Formula	Space group	Method	m$_{h}$* (harmonic average over directions) [m0]
LiBa$_{2}$AgP$_{2}$	P-6m2	r2SCAN	0.190
BaSrAgSbO6	I-4	LDA	1.626
Rb$_{2}$CdSnCl$_{6}$	R-3	r2SCAN+rVV10	0.755
Al$_{2}$Te$_{2}$BrI	P1	r2SCAN+rVV10	0.713